Zr3Ru3Ge2Si (space group P-62m), (11-21) surface, ending in 2 Ge over 2 Zr and, on the other side, ending in RuSi over Zr / r2SCAN meta-GGA / average surface formation energy 1.90 J/m2 / average tensile surface stress (τ_11 + τ_22)/2 1.5 N/m
rhombohedral calcium cyanamide (space group R-3m, no. 166), O_{N} defect, in the growth that favours it most / r²SCAN with HSE06 band edges (remark: further charges may be stable) / defect formation energy at mid-gap 2.31 eV
orthorhombic O4SnTi (space group Cmmm, no. 65), V_{O}^{0} defect, site 4g at 0.3 0 0, O-rich / r2SCAN meta-GGA / formation energy 4.20 eV
Y2CoCrO6 (space group P21/c), (11-3) surface, ending in 3 O over O / r²SCAN+U / surface formation energy 1.67 J/m2
monoclinic AgF6MgNi (010) surface (space group C2/c, no. 15), Mg termination above 2 F and NiF2, from the bulk band edges / HSE06 hybrid DFT / electron affinity χ 5.74 eV
tetragonal Ge2MnRhSr (101) surface (space group I-4m2, no. 119), Mn termination above Ge, Ge, Rh, Sr, Mn, Ge, Ge, Rh and Sr and, on the other side, Sr termination above Rh and Ge / r2SCAN meta-GGA / average surface formation energy 1.17 J/m2 / average tensile surface stress (τ_11 + τ_22)/2 0.5 N/m
anorpiment (arsenic(III) sulfide) (space group P-1, no. 2), (001) surface plane, S termination above As, S, As, S and S, from the bulk band edges / HSE06 hybrid DFT / electron affinity χ 3.40 eV
half-Heusler DyPtSb, V_{Pt} defect, in the growth that favours it most / r²SCAN with HSE06 band edges / defect formation energy at the valence band maximum (q = 0) 0.48 eV